| compound | symmetry | system | method | mean radial shift ⟨Δr⟩ of the defect's first neighbours (negative if inward) [angstrom] | greatest distance moved by any host atom [angstrom] |
|---|---|---|---|---|---|
| Sc2ZrIr9 | P4/mmm | neutral Sc vacancy, 24-atom cell | r2SCAN meta-GGA | -0.102 | 0.166 |
| Ti4MnSe8 | I-4m2 | neutral Se vacancy (3-fold site), 26-atom cell | DFT (PBEsol) | 0.531 | 0.598 |
| Nb₁₀Si₇ | No. 162 | neutral vacancy on the Nb sublattice (VNb) (site 2 of 3), 34-atom cell | r2SCAN meta-GGA | -0.099 | 0.129 |
| Pt5Ni3Si8 | Pm | neutral Pt vacancy (site 1 of 5), 32-atom cell | r2SCAN meta-GGA | -0.099 | 0.370 |
| Sn₈Si₇C | No. 1 | neutral antisite Sn on the Si sublattice (SnSi) (site 7 of 7), 32-atom cell | r2SCAN meta-GGA | 0.166 | 0.198 |
| BiSnAg₄ | No. 216 | neutral vacancy on the Sn sublattice (VSn), 24-atom cell | r2SCAN meta-GGA | -0.050 | 0.698 |
| Cu₂Pd₅Sb | No. 69 | neutral vacancy on the Pd sublattice (VPd) (site 1 of 3), 32-atom cell | r2SCAN meta-GGA | -0.073 | 0.634 |
| MgCd6ZnSe8 | I-4m2 | neutral Zn-on-Cd antisite, 32-atom cell | r2SCAN meta-GGA | -0.152 | 0.155 |